| Formula | Space group | System | Method | Result |
|---|---|---|---|---|
| cubic RbCs₃F₄ | Pm3̄m | - | DFT (r2SCAN) | vL (polycrystal) 3.052 km s⁻¹; shear sound speed (polycrystalline) 1.585 km s⁻¹; Debye temperature ΘD from the average sound velocity 178.0 K |
| rhombohedral SrBa₃Si₈ | R32 | neutral Baᵢ center, 24-atom cell | DFT (PBEsol) | largest displacement magnitude among host-lattice atoms 1.455 angstrom |